[r²SCAN] 3C-SiC, substitutional manganese impurity at the carbon site, q = +2, 3 unpaired spins, Mn relaxed into an interstitial-vacancy-like geometry: d(Mn–C) for the 3 closest C neighboring Mn or its starting site = 2.08 Å, Mn–C bond-stretching force constant k (3 closest C among the neighbours of Mn and of its original site) = 6.5 eV/Å², d(Mn–Si) for the 3 closest Si neighboring Mn or its starting site = 2.20 Å, Mn–Si bond-stretching force constant k (3 closest Si among the neighbours of Mn and of its original site) = 12.3 eV/Å², 4th shortest Mn···Si contact distance among Si atoms adjacent to Mn or to its initial position = 3.39 Å, Mn–Si stretching force constant for the 4th nearest Si among the neighbors of Mn and of its initial site = -1.2 eV/Å²
[r²SCAN] C in Fd-3m, #227, manganese interstitial, in the q = +1 charge state: nearest-neighbor Mn–C distance = 1.75 Å, Mn–C distance (2nd to 4th nearest C atoms) = 1.77 Å, Mn–C distance (5th to 7th nearest C atoms) = 1.91 Å, Mn–C distance (8th to 10th nearest C atoms) = 1.98 Å